First-principles data

compound & space group & system & functional & remark & result \\
\hline
trigonal FeMnSi & P3m1, #156 & Mn$_{Fe}^{0}$ defect (next to 2 Mn and 6 Si), 36-atom host supercell, chemical potentials taken from the elemental phases & optPBE-vdW & not the ground state; doubtful: it includes the strain energy of another functional's geometry & formation energy 0.51 eV \\
trigonal Ge$_{3}$Si & P3m1, #156 & B$_{Si}$ defect (site 1 of 4), 1 out of 12 & DFT (r2SCAN) & - & substitution energy 1.12 eV \\